First-principles data

| crystal | symmetry | case | method | remark | energy relative to the P3m1 order with 33% unlike pairs [meV/atom] |
|---|---|---|---|---|---|
| trigonal LiGeBiSe3 | P3m1, trigonal | ordered P3m1 structure with 50% unlike-atom pairs | MS1 | doubtful: it includes the strain energy of another functional's geometry | -2.859 |
| monoclinic AlInBAs3 | Pm, monoclinic | ordered Pm structure with 56% unlike-atom pairs | PET-MAD-S 1.6 (machine-learned potential) | - | -46.56 |
| trigonal Ga3PAsSb | P3m1, trigonal | ordered P3m1 structure with 8% unlike-atom pairs | PBEsol | - | -1.286 |
| trigonal In6N3PAs2 | P3m1, trigonal | ordered P3m1 structure with 17% unlike-atom pairs | r2SCAN-L | doubtful: it includes the strain energy of another functional's geometry | -10.79 |